Simulation summary

compound, space group, system, theory, remark, substitution energy E_sub [eV]
monoclinic TeSe2, "C2, no. 5", "Te-site Ga, 1 in 8", r2SCAN+D3(BJ), -, -0.63
Sc3InN4, Cmmm, "Zr substituting for Sc (site 3 of 3), 1 in 12", r²SCAN, -, 0.41
Fe2CoGe, F-43m, "Pd substituting for Co, 1 in 8", r²SCAN, doubtful: it includes the strain energy of another functional's geometry, -0.07
tetragonal In3PAsSb, "P-4m2, no. 115", "In-site Mg (next to 2 As and 2 P), 1 in 12", SCAN+rVV10, doubtful: it includes the strain energy of another functional's geometry, -0.16
hexagonal Mo2S2SeTe, "P-6m2, no. 187", "Se-site Br, 1 in 6", HSE06+D3(BJ), doubtful: it includes the strain energy of another functional's geometry, 1.34
4H hexagonal Ag, -, "Sb at a substitutional site (site 1 of 2), 1 in 36", PBEsol, doubtful, -0.11
monoclinic Hf5Zr2N2, "C2/m, no. 12", "N-site B, 1 in 8", r2SCAN+D3(BJ), doubtful: it includes the strain energy of another functional's geometry, 3.18
Ga3SeS2, -, "Pb substituting for Ga (site 4 of 6) in a sheet, 1 in 18", PBEsol, -, 2.01
trigonal Mo3SnS6Se2, "P3m1, no. 156", "S-site P (site 2 of 6), 1 in 18", r²SCAN, doubtful: it includes the strain energy of another functional's geometry, 1.57
rhombohedral PtNi3GeSi3, "R3, no. 146", "Ge-site Al, 1 in 4", SG4, doubtful: it includes the strain energy of another functional's geometry, -1.27
tetragonal Hf3Mn2Ir, "P4/mmm, no. 123", "Mn-site Ni, 1 in 8", PET-OMat-S (machine-learned potential), -, -0.51
tetragonal Ti2RuZn, "P4/mmm, no. 123", "Zn-site Ni, 1 in 8", LDA, doubtful: it includes the strain energy of another functional's geometry, -0.02
tetragonal Ti4TaAl5, "P4/mmm, no. 123", "Al-site Pb (site 2 of 3), 1 in 20", r2SCAN-L, doubtful: it includes the strain energy of another functional's geometry, 1.96
trigonal BeZn3Te4, "P3m1, no. 156", "Be-site Al, 1 in 4", HSE06, doubtful: it includes the strain energy of another functional's geometry, 0.98
tetragonal UOTe, "P4/nmm, no. 129", "O-site S, 1 in 8", PBEsol, -, 4.06
Mg2Mo3O8, P63mc, "Mn substituting for Mg (4-fold site), 1 in 4", PBEsol, "doubtful: the cells may differ in a second way, such as a distortion that only some of them made, so their differences needn't come from the stated change", 2.29
monoclinic Ga2AlAsSe3, "Cm, no. 8", "Al-site Ge, 1 in 6", r2SCAN+D3(BJ)-ATM, doubtful, 2.47
rhombohedral MgCd3Zn2O6, "R3, no. 146", "Mg-site Al, 1 in 4", HSE06, -, -1.01
triclinic Rb2ZnP2Se6, "P-1, no. 2", "Se-site Sb (site 5 of 6), 1 in 24", SCAN+rVV10, doubtful: it includes the strain energy of another functional's geometry, 1.90
trigonal Ca9In3O2, "P-3m1, no. 164", "In-site Sn (site 2 of 2), 1 in 6", PBEsol, -, -1.02
hexagonal Zr4C2SbS, "P-6m2, no. 187", "Zr-site Hf (site 1 of 2), 1 in 16", PET-OMat-S (machine-learned potential), -, 0.07
tetragonal Mn2FeGe, "P4/mmm, no. 123", "Mn-site Cd, 1 in 16", PET-OMat-S (machine-learned potential), -, 1.94
1T-HfSe2, "P-3m1, no. 164", "Hf-site Sb, 1 in 9", r2SCAN+rVV10, doubtful: it includes the strain energy of another functional's geometry, 4.48
wolframite-type InNbO4, -, "Nb-site Sr, 1 in 4", r2SCAN+D3(BJ)-ATM, -, 8.60
triclinic Zn7S5Te2, "P1, no. 1", "S-site As (site 3 of 5), 1 in 10", mBEEF, doubtful: it includes the strain energy of another functional's geometry, 2.19
cubic TiAl3, -, "Ti-site Nb, 1 in 8", MACE-MPA-0 (machine-learned potential), -, 0.36
Ir2NiGa, Fm-3m, "Pt substituting for Ir, 1 in 16", OFR2, doubtful: it includes the strain energy of another functional's geometry, -0.30
orthorhombic Ag3PS4, "Pmn21, no. 31", "Ag-site Bi (site 1 of 2), 1 in 12", r²SCAN, -, 0.92
tetragonal ZrPd2Au, "I4/mmm, no. 139", "Pd-site Cu, 1 in 16", r2SCAN+SOC, doubtful: it includes the strain energy of another functional's geometry, 1.06
monoclinic In7N3P3As, "Cm, no. 8", "In-site Zn (site 3 of 7), 1 in 14", optB88-vdW, doubtful: it includes the strain energy of another functional's geometry, 0.14
tetragonal In5Al2As7, "I-4m2, no. 119", "In-site Cd (site 3 of 3), 1 in 10", HSE06, doubtful: it includes the strain energy of another functional's geometry, 1.27
HfRu2FeC, P2/m, "Zr substituting for Hf, 1 in 6", HSE06, -, 0.14